First-principles data

With DFT-r2SCAN, we obtain for tetragonal AuNiZn₂ (P4/mmm, #123) a partial DOS of Ni 3d states at EF per eV and Ni atom of 0.65, a partial DOS of Au 5d states at EF per eV and Au atom of 0.069 and a partial DOS of Zn 3d states at EF per eV and Zn atom of 0.008.